Calculated properties

1. Ag₂BiO₃ (Pnn2): r²SCAN effective electron mass in the b direction 1.7 mₑ, a-axis electron effective mass 4.4 mₑ, effective electron mass in the c direction 5.0 mₑ
2. FrSbBrF₃ (P1̄): r²SCAN electron effective mass at 14° from the a axis 0.67 mₑ, effective electron mass at 17° to the b* axis 0.99 mₑ, electron effective mass at 15° from the normal to the ab plane 3.1 mₑ
3. CaB₂S₄ (R3̄): r²SCAN ab-plane effective electron mass 1.4 mₑ, effective electron mass in the c direction 1.3 mₑ
4. Sr₅InSe₆ (C2/m): r2SCAN+rVV10 m_e* (7° from a*) 4.6 mₑ, effective electron mass in the b direction 6.3 mₑ, electron m* at 7° relative to the c axis 7.7 mₑ
5. LiH₄IO₆·H₂O (P1̄): r2SCAN+rVV10 effective electron mass at 19° to the b* axis 0.71 mₑ, effective electron mass at 14° to the [101̄] direction 0.85 mₑ, effective electron mass at 26° to the [11̄0] direction 0.99 mₑ
6. KSi2P3 (C2/c): r²SCAN effective electron mass in the b direction 0.23 mₑ, a-axis electron effective mass 0.23 mₑ, out-of-plane (⊥ ab) electron effective mass m* 18 mₑ
7. Na₄Y₃InO₈ (R3̄m): r²SCAN ab-plane effective electron mass 0.35 mₑ, effective electron mass in the c direction 0.55 mₑ
8. FrRbVS₃ (C2/m): r2SCAN+rVV10 m_e* (19° from a*) 2.2 mₑ, electron m* at 19° relative to the c axis 5.2 mₑ, effective electron mass in the b direction 13 mₑ
9. Tl3AcU2Te6 (C2/m): r2SCAN+rVV10 a-axis electron effective mass 0.29 mₑ, effective electron mass in the b direction 0.40 mₑ, out-of-plane (⊥ ab) electron effective mass m* 22 mₑ
10. RaAm(CO₃)₂F (R3̄m): r²SCAN ab-plane effective electron mass 12 mₑ
11. Li6WO6 (R-3): r²SCAN ab-plane effective electron mass 2.6 mₑ, effective electron mass in the c direction 1.5 mₑ
12. FeGaTeO₆ (P3̄1c): r2SCAN+U ab-plane effective electron mass 4.9 mₑ, effective electron mass in the c direction 25 mₑ
13. PbCd₂HfO₆ (R3): r²SCAN ab-plane effective electron mass 0.26 mₑ, effective electron mass in the c direction 0.29 mₑ
14. Rb2CaP2O6 (R-3m): r²SCAN ab-plane effective electron mass 0.55 mₑ, effective electron mass in the c direction 0.59 mₑ
15. ScNbNi₂Sn₂ (Pmn2₁): r²SCAN effective electron mass in the c direction 0.53 mₑ, a-axis electron effective mass 0.86 mₑ, effective electron mass in the b direction 1.4 mₑ
16. SnGeO₃ (C2/c): r²SCAN m_e* (6° from a*) 0.33 mₑ, electron m* at 6° relative to the c axis 0.38 mₑ, effective electron mass in the b direction 0.57 mₑ
17. C₂₀H₁₄ClNO₂ (P1̄): r2SCAN+rVV10 electron effective mass at 2° from the a axis 4.8 mₑ
18. K₂TlMoCl₈ (P2/m): r2SCAN+U+rVV10 effective electron mass at 10° to the [101] direction 2.3 mₑ, effective electron mass in the b direction 4.1 mₑ, effective electron mass at 3° to the [101̄] direction 9.7 mₑ
19. Sm₃CoAlS₇ (P6₃): r²SCAN effective electron mass in the c direction 3.4 mₑ
20. C2H16B9N (P21): r2SCAN+rVV10 out-of-plane (⊥ ab) electron effective mass m* 1.4 mₑ, effective electron mass in the b direction 2.3 mₑ, a-axis electron effective mass 4.4 mₑ
21. Hg7InS6Cl5 (P-1): r2SCAN+rVV10 effective electron mass at 13° to the [111] direction 0.30 mₑ, effective electron mass at 28° to the [11̄0] direction 0.37 mₑ, effective electron mass at 11° to the [111̄] direction 0.43 mₑ
22. Cs₃EuSb₂O₆ (P3̄m1): r²SCAN ab-plane effective electron mass 3.9 mₑ
23. RuTeSe (Fdd2): r²SCAN effective electron mass in the b direction 0.96 mₑ, effective electron mass in the c direction 1.1 mₑ, a-axis electron effective mass 1.2 mₑ
24. Li3Fe3O8 (C2/m): r2SCAN+U electron effective mass at 12° from the a axis 0.90 mₑ, effective electron mass in the b direction 1.1 mₑ, electron effective mass at 12° from the normal to the ab plane 1.2 mₑ